Calculated properties

We ran DD-r²SCANH with spin-orbit coupling on orthorhombic Ca2 Ga1 S5 Sb1 (Pnma) and found that its calculated VBM–CBM gap is 2.78 eV.
We ran r2SCAN on orthorhombic Cr1 Ni1 O4 (Cmcm) and found that its calculated VBM–CBM gap is 1.66 eV.